{"formula": "La11Mn3C18", "sg": "R-3", "xc": "r2SCAN", "bulk modulus B_0 [GPa]": 106}
{"formula": "monoclinic F7 Hf1 Tm1", "sg": "P2_1, No. 4", "xc": "r2SCAN", "⟨V_Bader⟩(Tm) [Å^3]": 11.5, "⟨V_Bader⟩(Hf) [Å^3]": 9.8, "⟨V_Bader⟩(F) [Å^3]": 15.2}
{"formula": "tetragonal Au3 Mn1 Sb4 Sr2", "sg": "P-4m2, No. 115", "xc": "r2SCAN+rVV10", "DOS at E_F with SOC [per eV per atom]": 0.15}
{"formula": "tetragonal Al1 Sb3 Zr2", "sg": "P-4m2, No. 115", "xc": "r2SCAN", "mean imaginary dielectric constant ε₂ due to interband transitions at wavelengths of 800 to 2500 nm": 17}
{"formula": "monoclinic Ag2 In2 Sr1", "sg": "C2/m, No. 12", "xc": "r2SCAN", "unscreened Drude plasma frequency ħω_p [eV]": 4.94, "unscreened plasma energy (minimum over polarisation directions) [eV]": 4.62, "ħω of the lowest plasmon [eV]": 9.85, "−Re(ε)/Im(ε) at a wavelength of 633 nm": 1.0, "solar absorptance of an opaque sample [%]": 32, "visible transmittance T_vis at a film thickness of 10 nm [%]": 33}
{"formula": "Ta6NbMo2", "sg": "C2/m", "xc": "r2SCAN", "DOS at E_F [per eV per atom]": 0.97}
{"formula": "orthorhombic Al3 Au1 V12", "sg": "Pmmm, No. 47", "xc": "r2SCAN", "minimum V–V interatomic distance [Å]": 2.31, "shortest V–Al distance [Å]": 2.67, "shortest V–Au distance [Å]": 2.69}
{"formula": "triclinic O11 P3 V2", "sg": "P-1, No. 2", "xc": "HSE06", "computed minimum direct band gap [eV]": 1.42}